DFT results

Q: What does SCAN give for Al3NiPtCo (Amm2, no. 38)?
A: The magnetization M is 0.26 Bohr magnetons per atom.

Q: What does SevenNet-0 (machine-learned potential) give for Pb2CaMoO6 (Fm-3m)?
A: The average volume per atom is 14.8 Å³ per atom.

Q: What does DFT-PBEsol give for Nb2O5 (I4/mmm)?
A: The computed min. direct gap is 1.005 eV.
Experiment gives Nb2O5 (orthorhombic, Pbam) a band gap of 3.5 eV.

Task: estimate the DFT-PBEsol result for ordered BaTi0.5Zr0.5O3 (P4/mmm, no. 123).
Answer: a-axis length 4.097 Å, c-axis length 8.131 Å, crystallographic density Dx 6.202 g/cc, mean distance to the closest neighbouring atom 2.173 Å, distance from zirconium to the closest atom in its first coordination shell 2.048 Å and longest Zr bond length in the first coordination shell 2.122 Å

Q: What does DFT-PBEsol give for Zn7S4Se3 (R3m, no. 160) (-2.4% biaxial strain in the (0001) plane)?
A: The a-axis length is 3.781 Å, the c-axis length is 67.55 Å, the crystallographic density Dx is 4.903 g/cc, the mean distance to the closest neighbouring atom is 2.339 Å, the distance from selenium to the closest atom in its first coordination shell is 2.382 Å and the longest Se bond length in the first coordination shell is 2.432 Å.

Q: What does PET-OMAD-S (machine-learned potential) give for Ge6SSe3Te2 (Pm, no. 6)?
A: The E_f is -0.19 eV atom⁻¹.

Q: What does DFT-PBEsol give for ordered Hf0.5Ti0.5O2 (P-4m2, no. 115) (at 9 GPa)?
A: The computed E_gap is 2.43 eV.
Experiment gives Hf0.5Ti0.5O2 (orthorhombic, Pbcn) an optical gap of 3.42 eV (film, annealed, indirect allowed transition, XPS Hf:Ti 0.38:0.62, optical absorption).

Task: estimate the DFT (r2SCAN) result for PtTaSe4 (P2/m, no. 10).
Answer: density of electronic states g(E) within roughly 0.2 eV on either side of the Fermi level 0.510 states/eV per atom